First-principles data

| Compound | Symmetry | Case | Functional | Minimum Br-Ti distance [Å] | Minimum Br-Si distance [Å] | Distance from Br to the nearest ideal Si lattice site (vacant) [Å] |
|---|---|---|---|---|---|---|
| TiSi | Pnma | interstitial Br, most stable site, Br takes a site of Si and pushes that atom out, Br next to 5 Ti and 2 Si, host Si displaced off the lattice sites | DFT (r2SCAN) | 2.32 | 2.86 | 0.55 |